First-principles data

Q: What does r²SCAN give for a V3Si/Si(100) Schottky contact?
A: The interface energy is 1.24 J m⁻².

Task: estimate the r2SCAN+rVV10 with HSE06 band edges result for Pbcm CaNb2O4(011) on Cmcm TlI(010).
Answer: VBM of CaNb2O4 relative to TlI 1.16 eV and CBM of CaNb2O4 relative to TlI 1.01 eV

Q: What does r2SCAN+rVV10 with HSE06 band edges give for P-4m2 InGaP2(001) [zincblende (100)] on C2221 BaNb2O6(021)?
A: The VBM of InGaP2 relative to BaNb2O6 is 3.86 eV and the CBM of InGaP2 relative to BaNb2O6 is 1.30 eV.

Task: estimate the r2SCAN with hybrid band edges result for GaN covered by amorphous Al0.6Ta0.4O1.9 (remark: a learned potential made the glass; this method failed a lab check: barrier for electrons).
Answer: conduction-edge offset (Al0.6Ta0.4O1.9 relative to GaN) 2.06 eV

Task: estimate the r2SCAN+rVV10 result for SrCdPF [P4/nmm, no. 129].
Answer: formation energy from the elements -2.04 eV/atom

Task: estimate the r2SCAN+rVV10 result for Pm-3m ScF3(110) on Pnma MoO3(100).
Answer: separation work 0.374 J m⁻², shortest interatomic distance across the interface 2.39 Å and interface dipole potential step ΔV 0.668 eV

Q: What does r2SCAN+rVV10 give for Pm-3m ScF3(100) on F-43m AlP(100), fit 2?
A: The shortest interatomic distance across the interface is 1.93 Å and the interface dipole potential step ΔV is -0.118 eV.

Q: What does r2SCAN+rVV10 give for ZrTaB4 [P6/mmm, no. 191] (partner: Cu(111))?
A: The work of adhesion to Cu(111) (r2SCAN+rVV10) is 3.24 J m⁻², the wetting ratio with the copper (111) surface calculated using r2SCAN with the rVV10 van der Waals correction is 0.87 and the r2SCAN+rVV10 interfacial energy with Cu(111) is 1.22 J m⁻².

Q: What does r2SCAN+rVV10 give for SiO2(100) (P4_12_12) on cubic C(110), lattice match 3?
A: The shortest interatomic distance across the interface is 1.42 Å.

Task: estimate the HSE06+SOC result for InAs/InAlP (In fraction 0.8125) grown on InP(001).
Answer: CBM of In0.8125Al0.1875P relative to InAs 0.722 eV, VBM of InAs relative to In0.8125Al0.1875P 0.635 eV, calculated energy gap of InAs 0.319 eV and calculated energy gap of In0.8125Al0.1875P 1.68 eV

Q: What does r2SCAN+rVV10 with HSE06 band edges give for spinel ZnRh2O4(110) grown on cubic CdSe(110)?
A: The VBM of ZnRh2O4 relative to CdSe is 0.0476 eV and the CBM of ZnRh2O4 relative to CdSe is 1.59 eV.

Task: estimate the r2SCAN+rVV10 with HSE06 band edges result for Im-3m Mo(110) on I4mm BaSrTi2O6(100) [perovskite (110)] (remark: this method failed a lab check: a barrier's change between two metals on one substrate).
Answer: barrier height ΦBn 0.0970 eV and barrier height ΦBp 3.21 eV

Task: estimate the r2SCAN+rVV10 with HSE06 band edges result for Fm-3m NaBr(110) on F-43m TiCoSb(110), fit 2.
Answer: VBM of NaBr relative to TiCoSb -3.85 eV and CBM of NaBr relative to TiCoSb 0.0835 eV

Q: What does r2SCAN+rVV10 give for P63/mmc AuSn(10-10) on Pnma CaSnO3(010)?
A: The shortest interatomic distance across the interface is 2.10 Å and the interface dipole potential step ΔV is 0.0245 eV.

Q: What does r²SCAN give for Hf3Zr3Os2 [P4/mmm]?
A: The formation energy from the elements is -0.35 eV/atom.

Task: estimate the r2SCAN+rVV10 result for cubic FeCo(110) on cubic KZnF3(110) (remark: this method failed a lab check: work of separation).
Answer: separation work 1.02 J m⁻²

Q: What does r²SCAN give for SrNiO3 [Pnma, no. 62]?
A: The bulk elastic modulus is 96 GPa.

Q: What does r2SCAN+rVV10 with HSE06 band edges give for cubic BaF2(110) grown on orthorhombic PtO2(010)?
A: The VBM of BaF2 relative to PtO2 is -0.276 eV and the CBM of BaF2 relative to PtO2 is 6.45 eV.

Q: What does r2SCAN+rVV10 give for monoclinic TiO(001) on hexagonal AlN(10-10) (remark: this method failed a lab check: work of separation)?
A: The separation work is 2.14 J m⁻².

Task: estimate the r2SCAN+rVV10 result for orthorhombic Ni2Si(001) on rhombohedral InF3(10-14).
Answer: shortest interatomic distance across the interface 1.61 Å and interface dipole potential step ΔV -2.71 eV

Task: estimate the r2SCAN+rVV10 result for orthorhombic Sr2Nb2O7(010) on tetragonal SnO(001).
Answer: separation work 0.350 J m⁻², shortest interatomic distance across the interface 3.51 Å and interface dipole potential step ΔV 0.0487 eV

Task: estimate the r2SCAN+rVV10 result for cubic CoAl(110) on cubic CoGa(110).
Answer: separation work 4.63 J m⁻², shortest interatomic distance across the interface 2.43 Å and work function of CoAl minus that of CoGa -0.0229 eV

Task: estimate the r2SCAN+rVV10 result for TiO2(110) (P4_2/mnm) on tetragonal CdSnP2(101).
Answer: separation work 0.580 J m⁻², shortest interatomic distance across the interface 2.31 Å and interface dipole potential step ΔV 0.407 eV

Q: What does r2SCAN+rVV10 with HSE06 band edges give for P3121 AlPO4(10-10) on Pnna BiNbO4(010)?
A: The VBM of AlPO4 relative to BiNbO4 is -6.63 eV and the CBM of AlPO4 relative to BiNbO4 is -2.93 eV.